Crystal; System; Method; Remark; Result
a shorted capacitor of polar (Pca21) Hf0.5Zr0.5O2 (001) between Ti-ended TiN(111) electrodes; 8 cation planes thick, ordered alloy, rock-salt TiN strained to fit the film, abrupt single-domain model, polarization counted from cubic fluorite, polarized from bottom to top, with one O vacancy between cation planes 7 and 8 from the bottom, on a site that is fourfold in the bulk, one per 79 Å², neutral cell; spin-polarized r²SCAN+rVV10 on geometries relaxed without spin; "not checked against measurements; the film became distorted at an interface"; vacancy formation energy E_f (O2 reference at 0 K, no correction) 5.90 eV
gas-phase silylation reaction NiCl2 + SiH4 → Ni(SiH3)Cl + HCl; -; PW6B95-D3(BJ)//ωB97X-D3(BJ); not checked against measurements; enthalpy change of the reaction at 298 K 122.3 kJ/mol
defect-free freestanding 1H-WS2 monolayer with one Cl atom on it; -; HSE06-D3(BJ) on r²SCAN+rVV10 geometries; "r2SCAN+rVV10 missed the one such barrier measured; the atom probably desorbs more easily than it passes; partly strain, at r2SCAN+rVV10's lattice constant"; activation energy for crossing the sheet from the site where it lands 8.38 eV
Ge(111)-H surface; reaction SiH3(g) + H* → SiH4(g) (abstraction by a radical) at a surface Ge atom, 1.25 nm² slab cell; HSE06-D3(BJ)//r²SCAN+rVV10 with a ωB97M-V cluster correction; not checked against measurements; reaction energy from separated reactants to separated products -0.94 eV